compound  case  theory  remark  result
IrAl(110)/SiO₂(0001) coincidence interface (α-quartz, O-terminated), Cu on Al site  Γ = 1/1.27 atoms/nm², 10:6 interface supercell, twisted by 0°, SiO₂ lattice strained 1.4% and -0.6%  PBEsol  the same calculation in r2SCAN missed its lab check; an idealized interface, with no sites tried inside the SiO2; the partner has distorted; the conductor would break within itself first; the fracture surfaces are metastable; the bare oxygen-rich face may have a lower form  Rice-Wang change in cleavage work per impurity atom (negative when embrittling), impurity left on the IrAl side of the cleaved interface -0.97 eV
Ag-for-Si substitution at the Si-terminated CoSi₂(111)/Ta-terminated TaN(0001) (WC-type) CSL interface  Γ = 1/0.86 atoms/nm², 7:12 interface supercell, twisted by 10.9°, TaN lattice strained -2.2% and -2.2%  RPBE  the same calculation in r2SCAN missed its lab check; an idealized interface, with no sites tried inside the TaN; the conductor would break within itself first  Rice-Wang change in cleavage work per impurity atom (negative when embrittling), impurity left on the CoSi₂ side of the cleaved interface -0.47 eV
Cu on Sc sites at the coincidence-matched interface of Si-terminated 3C-SiC(111) with Al₃Sc(111)  Γ = 1/1.16 atoms/nm², 4:13 interface supercell, twisted by 13.9°, SiC lattice strained 4.1% and 4.1%  r2SCAN  this method missed its lab check; an idealized interface, with no sites tried inside the SiC; the conductor would break within itself first  Rice-Wang change in cleavage work per impurity atom (negative when embrittling), impurity left on the Al₃Sc side of the cleaved interface 0.84 eV; change in interfacial work of separation ΔW_sep per area, solute on the Al₃Sc side after fracture 0.12 J m-2
interstitial O at the coincidence interface of Si-terminated NiSi2(111) with O-terminated α-quartz SiO2(0001)  one solute atom per 0.88 nm², matched at 7:4 surface cells, rotated by 19.1°, SiO2 strained by 2.4% and 2.4%  PBEsol  the same calculation in r2SCAN missed its lab check; an idealized interface, with no sites tried inside the SiO2; the partner has distorted; may depend strongly on the coverage; the conductor would break within itself first; the bare oxygen-rich face may have a lower form  Rice-Wang change in cleavage work per impurity atom (negative when embrittling), impurity left on the NiSi₂ side of the cleaved interface 0.77 eV